First-principles data

compound & symmetry & case & theory & formation energy with Fermi level in mid gap [eV] \\
\hline
ordered Cd$_{0.5}$Zn$_{0.5}$Te & P3m1 & H interstitial, Δμ at the growth limit of lowest defect ΔH$_f$ & r2SCAN+rVV10 with HSE06 band edges & 2.08 \\